DFT results

Calculations on a neutral Ni vacancy in NiO (space group R-3m) (28-atom cell, O-rich) with PBEsol (remark: doubtful) yield a defect formation energy of -1.45 eV.
With PW91, we obtain for tetragonal CuLaOSb (space group P4/nmm) (remark: doubtful: it relaxed to a cell whose proportions differ from the given one's by over 8%) a volume of 20.8 Å³ per atom.